Relaxed structures from a DFT study of amorphous Co35W65; melt-quenched, begun with parallel moments

They can include metastable forms, forms that only their symmetry keeps from distorting, and reference structures, such as a clean host or a free molecule. Many lattices were held, and may come from another functional. Learned potentials proposed many of the starting structures, and made any amorphous part.

A cell of the glass (49 Co and 91 W atoms), relaxed in PBEsol with its volume free:
140
Lattice="12.4558 0 0 0 12.4558 0 0 0 12.4558" pbc="T T T"
W 2.896 6.072 0.09
Co 4.347 4.18 0.394
W 6.992 3.376 0.458
W 8.082 8.594 0.714
W 9.957 4.133 0.808
Co 5.655 6.244 0.753
W 10.449 7.002 0.822
Co 5.336 8.641 0.77
W 4.17 11.505 0.795
Co 6.245 0.383 0.915
W 2.876 8.918 0.88
Co 8.347 11.462 0.873
W 11.834 1.85 0.987
W 0.352 9.009 0.997
W 1.866 0.62 1.113
W 10.466 9.944 1.085
Co 12.257 11.675 1.093
W 0.184 4.741 1.225
W 8.829 1.629 1.363
W 4.188 2.053 1.589
W 7.919 5.986 1.61
Co 6.387 10.454 2.001
Co 1.378 6.831 2.06
Co 1.921 10.921 2.251
Co 10.258 12.297 2.336
W 4.036 6.934 2.384
W 5.705 4.507 2.548
W 2.803 4.671 2.554
Co 6.696 8.057 2.731
W 6.555 2.098 2.84
Co 8.386 3.875 2.821
W 1.322 2.766 2.948
Co 10.306 5.521 2.863
Co 11.567 7.809 2.93
W 4.191 9.639 2.948
W 10.833 2.92 3
Co 9.189 7.714 3.013
W 8.778 10.026 3.046
W 7.616 12.269 3.152
W 0.084 0.461 3.344
Co 2.692 0.688 3.284
Co 1.721 8.792 3.322
W 4.862 12.325 3.258
W 12.1 10.274 3.453
W 0.13 5.478 3.922
Co 8.77 1.771 4.048
W 7.666 5.974 4.238
W 4.174 2.541 4.29
Co 2.421 6.54 4.356
W 5.193 7.59 4.644
W 2.35 11.208 4.685
W 4.622 5.083 4.751
W 10.029 12.006 4.759
Co 12.39 3.271 4.928
W 9.774 4.049 5.035
Co 0.251 8.024 4.951
Co 6.247 0.957 5.091
W 6.979 3.532 5.086
W 10.303 6.727 5.058
W 7.678 8.527 5.108
W 5.359 10.564 5.082
Co 1.767 1.584 5.216
W 10.281 9.364 5.195
Co 7.723 10.95 5.239
Co 10.785 1.755 5.292
W 2.15 4.146 5.472
W 2.995 8.675 5.476
Co 4.001 0.447 5.745
W 0.017 12.168 5.803
W 8.196 1.558 6.422
W 6.531 5.88 6.629
W 1.31 6.808 6.678
W 1.003 9.843 6.686
W 11.863 5.028 6.795
W 5.05 3.012 6.933
Co 9.04 5.314 6.962
W 3.838 6.24 6.979
Co 8.695 7.567 6.985
W 5.356 8.58 7.009
Co 2.014 0.064 7.096
Co 2.817 2.282 7.23
W 0.278 2.361 7.171
W 11.328 7.843 7.204
Co 11.046 10.575 7.229
W 3.619 10.746 7.166
W 8.808 11.455 7.231
W 6.071 12.045 7.184
Co 10.277 3.157 7.32
W 10.657 0.712 7.412
Co 7.324 9.632 7.411
Co 7.531 3.617 7.712
W 1.969 4.483 8.103
W 2.835 8.341 8.49
Co 5.392 4.851 8.568
W 3.86 0.611 8.662
W 9.359 9.013 8.724
W 0.242 12.242 8.659
W 6.251 1.433 8.875
Co 10.259 6.506 8.924
W 12.388 9.407 8.942
Co 5.322 7.206 8.978
W 8.809 1.543 9.13
Co 12.023 4.1 9.07
W 7.593 6.325 9.052
W 0.422 6.649 9.229
W 5.095 10.045 9.224
W 9.53 4.209 9.251
W 7.443 11.315 9.449
Co 11.174 1.883 9.644
W 1.338 2.334 9.62
W 2.179 10.895 9.585
W 10.223 11.62 9.558
W 3.788 3.335 9.742
Co 3.337 6.003 9.651
Co 7.119 8.802 9.772
W 7.099 3.494 10.165
W 1.36 4.861 10.8
Co 9.036 7.587 10.814
Co 5.331 12.176 10.793
W 1.755 8.408 10.923
W 5.424 5.349 10.989
W 11.278 8.18 10.999
W 11.081 5.418 11.118
W 4.425 7.944 11.063
W 2.994 0.613 11.16
W 12.057 10.577 11.247
W 0.33 0.587 11.262
W 9.059 10.101 11.258
Co 3.809 10.239 11.302
W 7.682 0.786 11.446
Co 9.479 2.753 11.362
Co 12.052 3.187 11.433
W 5.149 2.087 11.524
W 8.352 5.396 11.536
Co 6.79 7.431 11.535
W 6.463 10.438 11.941
W 10.215 0.213 12.004
Co 0.437 6.739 12.228
Co 1.771 10.926 12.249
W 2.023 3.012 12.447

A cell of the glass (49 Co and 91 W atoms), relaxed in PBEsol with its volume free:
140
Lattice="12.4669 0 0 0 12.4669 0 0 0 12.4669" pbc="T T T"
W 4.007 11.286 0.03
W 4.074 5.575 0.114
W 7.873 1.413 0.313
Co 5.702 3.479 0.285
Co 0.123 0.617 0.421
W 6.417 7.88 0.445
Co 3.227 3.205 0.607
W 1.689 7.005 0.728
Co 2.595 0.819 0.843
Co 12.018 4.705 0.835
W 10.389 2.836 0.981
W 1.442 11.046 1.026
Co 10.009 9.156 1.212
W 0.003 8.944 1.289
W 5.061 1.341 1.401
W 8.851 11.441 1.399
W 6.292 11.482 1.443
W 0.834 2.612 1.489
W 6.71 5.659 1.62
W 11.545 6.661 2.039
Co 2.757 9.307 2.027
Co 9.583 1.101 2.096
Co 7.541 9.455 2.122
W 4.156 6.9 2.243
W 11.284 11.596 2.209
W 7.397 3.221 2.252
W 1.842 4.918 2.275
W 9.52 4.974 2.261
W 8.824 7.457 2.415
W 4.577 3.969 2.594
Co 3.029 2.119 2.829
W 5.076 9.513 2.76
W 3.485 11.793 2.797
Co 7.384 0.854 2.925
W 1.051 0.417 3.075
W 11.675 3.921 3.299
Co 6.435 7.56 3.34
W 1.59 7.687 3.329
Co 0.926 10.364 3.384
Co 11.399 1.466 3.533
Co 9.432 10.192 3.49
W 11.34 8.833 3.628
Co 9.306 0.024 4.034
W 5.24 1.081 4.077
Co 5.438 5.599 4.123
W 9.278 2.654 4.248
W 7.01 11.178 4.159
W 1.366 3.157 4.39
W 7.961 5.594 4.418
Co 4.136 7.676 4.463
W 6.556 3.31 4.606
W 2.958 5.475 4.562
W 0.086 6.081 4.574
W 2.897 9.676 4.612
Co 10.166 7.045 4.724
W 8.148 8.582 4.775
W 11.463 11.407 4.828
Co 2.753 0.841 4.861
Co 4.445 11.465 5.069
Co 0.382 1.045 5.378
W 3.857 3.047 5.399
W 10.391 4.868 5.503
Co 0.437 9.175 5.522
W 5.63 9.21 5.561
W 7.769 1.059 5.746
Co 8.861 10.978 5.816
Co 6.689 6.978 5.888
Co 10.282 0.684 6.034
W 1.528 11.492 5.984
W 2.1 7.429 6.119
W 10.411 9.162 6.132
W 11.473 2.66 6.382
Co 5.464 4.768 6.455
Co 5.891 2.249 6.702
W 8.158 3.955 6.698
Co 4.513 6.923 6.657
Co 1.788 2.657 6.836
W 0.571 4.781 6.84
Co 3.036 4.944 6.892
W 6.251 11.455 6.92
W 3.906 0.55 6.988
W 8.989 6.736 7.241
W 11.656 7.035 7.236
Co 7.825 8.961 7.248
W 3.542 10.187 7.194
W 11.608 11.396 7.568
Co 0.483 0.93 7.727
W 8.842 12.253 7.836
W 0.967 9.133 7.884
Co 3.985 2.991 7.958
W 10.472 4.447 8.237
W 6.503 6.447 8.225
Co 1.529 6.52 8.22
W 5.572 9.011 8.336
Co 10.622 1.372 8.398
Co 8.349 2.312 8.397
Co 3.276 7.935 8.351
Co 1.756 11.48 8.513
W 6.133 3.851 8.633
W 10.074 9.148 8.683
W 6.256 0.913 8.753
Co 4.18 5.569 8.76
W 2.555 1.364 9.068
W 2.116 4.245 9.083
W 12.427 2.946 9.201
W 7.395 10.679 9.33
W 4.44 11.593 9.381
Co 12.358 5.535 9.499
Co 10.238 6.742 9.499
W 8.417 4.974 9.627
Co 12.402 7.888 9.595
Co 12.445 10.336 9.786
W 7.828 7.921 10.035
W 2.952 9.573 10.04
W 10.032 11.378 9.998
W 12.156 0.489 10.18
Co 8.376 0.593 10.258
W 4.848 7.319 10.347
W 9.721 2.515 10.515
W 2.123 6.872 10.527
W 4.181 3.836 10.644
W 6.852 2.639 10.679
W 5.677 9.705 11.055
W 1.897 11.874 11.057
W 10.813 4.825 11.203
W 6.488 5.557 11.218
W 10.716 8.666 11.203
W 4.26 1.29 11.336
W 1.746 2.092 11.351
W 6.381 12.251 11.387
Co 1.048 9.09 11.553
Co 11.913 2.595 11.66
W 1.406 4.605 11.701
Co 12.156 6.765 11.795
W 8.342 9.774 11.83
Co 10.252 0.642 12.137
W 11.548 10.967 12.09
W 9.111 6.717 12.249
W 8.334 4.123 12.361
W 3.698 8.508 12.444

A cell of the glass (49 Co and 91 W atoms), relaxed in PBEsol with its volume free:
140
Lattice="12.4553 0 0 0 12.4553 0 0 0 12.4553" pbc="T T T"
W 0.129 0.399 0.012
Co 10.808 10.958 0.021
Co 10.047 5.89 0.133
W 3.91 7.557 0.094
W 8.493 9.848 0.183
Co 0.509 2.868 0.389
W 0.229 5.558 0.633
W 5.518 1.659 0.696
Co 8.926 3.745 0.693
Co 4.732 4.278 0.689
W 2.775 1.836 0.808
Co 0.467 10.302 0.905
Co 8.101 1.5 1.068
W 6.023 6.25 1.137
W 10.584 1.601 1.246
W 8.427 7.64 1.151
W 5.936 9.238 1.195
W 4.334 11.798 1.532
W 0.799 7.935 1.694
Co 9.325 11.677 1.74
W 2.912 5.821 1.838
W 2.997 9.609 1.781
W 10.69 9.409 2.098
W 1.731 12.061 2.084
Co 1.487 3.944 2.18
W 11.307 4.051 2.155
W 6.908 12.056 2.154
W 8.559 5.447 2.274
W 10.939 6.729 2.271
W 6.516 3.584 2.379
Co 0.658 1.739 2.451
Co 3.752 3.406 2.545
Co 4.387 7.745 2.527
W 11.602 12.121 2.681
Co 5.279 1.564 2.987
W 8.016 9.749 2.96
W 9.085 3.041 3.192
Co 5.059 5.441 3.311
Co 3.083 1.162 3.372
W 0.58 10.038 3.468
Co 1.952 7.423 3.617
W 9.283 0.604 3.707
W 6.597 7.376 3.764
W 5.493 9.944 3.873
W 0.344 5.299 3.978
W 9.177 7.551 4.035
W 11.534 2.416 4.241
W 3.06 11.16 4.212
Co 2.9 5.105 4.262
W 10.155 10.37 4.425
Co 0.968 0.235 4.469
W 1.752 2.881 4.463
Co 7.491 11.628 4.54
W 7.41 4.863 4.644
W 11.844 7.915 4.558
W 7.135 1.969 4.689
W 4.706 3.337 4.736
W 10.227 5.091 4.72
W 5.244 0.104 4.785
W 3.957 7.776 4.838
Co 11.131 0.332 5.275
W 1.787 9.192 5.494
W 8.091 9.39 5.723
W 2.981 1.013 5.893
W 5.044 5.758 5.967
W 1.657 6.406 6.018
W 12.085 10.801 6.112
Co 4.101 10.212 6.174
W 9.583 2.237 6.345
Co 10.166 8.191 6.33
Co 6.29 10.915 6.383
W 9.081 11.94 6.366
W 12.261 3.872 6.478
Co 11.685 6.239 6.539
W 7.921 6.628 6.496
W 5.853 8.422 6.45
Co 4.962 2.127 6.732
W 0.519 1.297 6.798
W 2.474 3.813 6.797
W 6.943 3.872 6.982
W 7.092 0.909 7.131
W 9.579 4.681 7.324
W 1.93 11.385 7.282
W 0.144 8.557 7.392
W 3.109 8.359 7.495
Co 10.052 10.101 7.646
W 4.579 12.158 7.566
Co 11.079 0.06 7.826
Co 3.349 5.998 7.848
Co 7.695 10.77 8.134
W 4.707 4.079 8.291
W 10.467 7.145 8.513
W 8.011 8.458 8.453
W 3.06 1.72 8.624
W 5.805 6.669 8.587
W 10.955 2.4 8.653
Co 11.625 4.881 8.663
W 0.996 6.492 8.711
Co 12.164 10.625 8.716
Co 0.908 2.958 8.755
W 5.25 9.508 8.846
W 8.285 2.841 9.046
W 8.93 0.161 9.067
W 5.795 1.891 9.132
Co 8.113 5.993 9.074
W 0.87 0.272 9.511
W 1.918 9.615 9.513
Co 3.343 11.535 9.494
Co 6.559 4.427 9.724
W 6.194 11.811 9.741
W 2.672 4.624 9.774
Co 12.176 8.491 9.93
W 3.612 7.481 9.978
W 10.074 10.038 10.133
W 9.721 4.744 10.311
Co 10.991 12.353 10.304
Co 7.519 9.992 10.429
W 0.341 4.263 10.719
Co 11.507 6.357 10.689
Co 12.01 2.033 10.794
W 9.156 7.634 10.877
Co 1.992 2.065 10.965
W 4.39 3.17 11.016
Co 0.11 10.572 11.018
W 6.387 7.919 11.131
W 4.295 0.516 11.184
Co 6.996 1.287 11.2
W 9.493 2.058 11.183
Co 5.115 5.696 11.159
W 1.502 6.791 11.371
W 4.393 10.042 11.426
Co 7.703 5.846 11.718
W 8.76 12.182 11.823
Co 1.878 9.053 11.941
W 2.243 11.528 11.88
W 6.962 3.622 11.956
Co 10.966 3.731 12.151
Co 6.286 11.532 12.245
W 11.365 8.351 12.253
Co 2.447 4.305 12.356
